Simulation summary

Compound	Case	Theory	Remark	Mean energy of the lowest majority-spin W d level in the conduction band above the valence band edge [eV]	low-energy edge of the first majority-spin tungsten d level in the conduction band, referenced to the valence band top [eV]	Lowest majority-spin W d CB resonance, upper edge above Ev [eV]	Lowest majority-spin W d-level occupancy in the CB [%]	W site-projected fraction of the lowest majority-channel W d-like CB state [%]
R3m InGaZnO₄ with W substituted for 6.25% of the Ga atoms (7.7×10²⁰ cm⁻³)	Ga and Zn in different layers, q = 0 dopant with periodic images, r2SCAN lattice of the undoped host, site point group 3m, no SOC	LAK on r2SCAN geometries	not checked against measurements; another form is close in energy, and other methods may prefer it	2.24	2.24	2.24	100	71